When the (100) face of orthorhombic Cd2BeSeTe2 (space group Imm2) (8.4 Å thin film) is calculated with HSE, the specific surface energy is 0.16 J/m².
We ran vdW-DF2 on a freestanding sheet of monoclinic PtS2Cl2 (space group C2/m) (3L) and found that its E_vac − E_CBM is 6.34 eV.